First-principles data

1. NiGaO<sub>3</sub> (R-3, No. 148), (100)-oriented surface, 8.2 Å thick film: PET-OMat-S (machine-learned potential) surface energy σ 1.42 J/m2
2. Na<sub>2</sub>CdSiSe<sub>4</sub> (I-42m, No. 121), (001)-oriented surface, 9.9 Å thick film: vdW-DF3-opt2 (remark: doubtful: it includes the strain energy of another functional's geometry) surface energy σ 0.80 J/m2
3. LaUAs<sub>2</sub> (P4/mmm, No. 123), (110)-oriented surface, 8.8 Å thick film: HSE (remark: doubtful: it includes the strain energy of another functional's geometry) surface energy σ 0.57 J/m2
4. Pt<sub>3</sub>Cu<sub>4</sub>Al (R3m, No. 160), (11-20)-oriented surface, 4.1 Å thick film: PET-OMAD-S (machine-learned potential) surface energy σ 1.89 J/m2
5. MgSc<sub>5</sub>N<sub>6</sub> (C2/m, No. 12), (010)-oriented surface, 4.7 Å thick film: GGA-PBEsol surface energy σ 3.20 J/m2
6. Y<sub>4</sub>PtZn<sub>2</sub>Al (R-3m, No. 166), (11-20)-oriented surface, 7.5 Å thick film: GGA-PBEsol surface energy σ 1.19 J/m2
7. ScMo5 (Cmmm), (010) surface, 9.6 Å film: r2SCAN+SOC surface energy σ 4.17 J/m2
8. CsKS (P4/nmm, No. 129), (100)-oriented surface, 10.1 Å thick film: LDA (remark: doubtful: it includes the strain energy of another functional's geometry) surface energy σ 0.26 J/m2
9. V<sub>11</sub>Fe (Immm, No. 71), (001)-oriented surface, 12.4 Å thick film: r2SCAN+rVV10 surface energy σ 3.10 J/m2
10. LaNiGe<sub>2</sub> (Cmcm, No. 63), (001)-oriented surface, 8.4 Å thick film: HSE (remark: doubtful: it includes the strain energy of another functional's geometry) surface energy σ 1.16 J/m2
11. Li<sub>3</sub>As (P6<sub>3</sub>/mmc, No. 194), (0001)-oriented surface, 11.7 Å thick film: rev-vdW-DF2 (remark: doubtful: it includes the strain energy of another functional's geometry) surface energy σ 0.55 J/m2
12. Ni<sub>8</sub>Ga<sub>2</sub>Sb (C2/m, No. 12), (001)-oriented surface, 5.5 Å thick film: r²SCAN surface energy σ 2.08 J/m2
13. HfNbAu (P4/nmm, No. 129), (100)-oriented surface, 5.1 Å thick film: r²SCAN surface energy σ 2.17 J/m2
14. VMo<sub>2</sub> (I4/mmm, No. 139), (001)-oriented surface, 9.2 Å thick film: HISS (remark: doubtful: it includes the strain energy of another functional's geometry) surface energy σ 4.32 J/m2
15. MoMn<sub>2</sub>B<sub>4</sub> (Immm, No. 71), (100)-oriented surface, 6.0 Å thick film: HISS (remark: doubtful: it includes the strain energy of another functional's geometry) surface energy σ 2.89 J/m2
16. Rb<sub>2</sub>LiRhBr<sub>6</sub> (P-3m1, No. 164), (11-20)-oriented surface, 7.3 Å thick film: r²SCAN surface energy σ 0.16 J/m2